## Ga₃Co in P4₂/mnm, (111) surface plane, top layer half a plane of Ga, then Ga
r2SCAN results
surface energy per unit area: 1.08 J/m²

## CsSbSe₂ in P2₁/c, (100) surface plane, top layer CsSe, then Se
r2SCAN+rVV10 results
surface energy per unit area: 0.23 J/m²

## Ir₅Mg₂GeB₂ in P4/mbm, (110) surface plane, top layer half a plane of Ge, then MgIr₂
r2SCAN results
surface energy per unit area: 1.67 J/m²

## RbCaBr3 in Pnma, (010) surface, ending in half a plane of RbBr over Br
r2SCAN+rVV10 results
surface energy per unit area: 0.41 J/m²

## C15 Pd₂Ca, (100) surface plane, top layer half a plane of Ca, then 2 Pd
r2SCAN results
surface energy per unit area: 1.23 J/m²

## CaAu5Zn in I-4m2, (100) surface, ending in 2 Au over CaAuZn
r2SCAN results
surface energy per unit area: 0.99 J/m²

## AgLa₃SiS₇ in P6₃, (101̄0) surface plane, top layer half a plane of Ag, then S
r2SCAN results
surface energy per unit area: 0.69 J/m²

## PbF2 in Fm-3m, (110) surface, ending in PbF2 over PbF2
r2SCAN results
surface energy per unit area: 0.28 J/m²

## Ga₅CoY in P4/mmm, (100) surface plane, top layer half a plane of Ga, then YCoGa₂
r2SCAN results
surface energy per unit area: 1.39 J/m²

## BiInO3 in C2/c, (110) surface, ending in half a plane of In over O
r2SCAN results
surface energy per unit area: 1.06 J/m²

## InGa7O12 in P-1, (110) surface, ending in 3 O over InGa3O5
r2SCAN results
surface energy per unit area: 0.61 J/m²

## AuBiCl₆ in P1̄, (101) surface plane, top layer Cl (out of 4 Cl), then Cl, Cl, 3 Cl (out of 4 Cl) and Cl
r2SCAN+rVV10 results
surface energy per unit area: 0.24 J/m²